First-principles data

r2SCAN+rVV10 predicts that Sb on the Hf site (Sb_Hf) in a sheet of HfTaS2Se2 (1 in 6) (remark: doubtful) has a vacuum work function of 4.97 eV.
SG4 predicts that Cu3AsS2Se2 (Fmm2) has a DOS within ~0.4 eV of EF of 0.330 states/eV per atom.
DFT-r2SCAN predicts that the (001) surface of Ti3MoRh (Cmcm, no. 63) (4.4 Å film) has a calculated energy band gap of 0.00 eV.
PBEsol+DMFT gives neutral antisite Pt on the Pd sublattice (Pt_Pd) in FePt4PdP (P4/mmm, no. 123) (28-atom cell) (remark: not the ground state) a maximum dynamically screened moment of a d shell in the paramagnetic state of 3.080 μ_B and a highest instantaneous on-site magnetic moment of the d electrons of 3.181 μ_B.